First-principles data

crystal  space group  theory  remark  mean atomic volume [A^3/atom]
ordered W0.5Mo0.5S2  P-6m2  GFN1-xTB (tight binding)  doubtful: it relaxed to a cell whose proportions differ from the given one's by over 8%  17.3